Hf2 Os2 Pd1 Pt1 Sb4 Zr2 [Pmm2, orthorhombic], reaction: uptake_O2 by the RPA on a reaction (on r²SCAN's orbitals, with some energies from r²SCAN) (remark: from its rivals) => energy given off on taking up O2 by the RPA 9.76 eV per molecule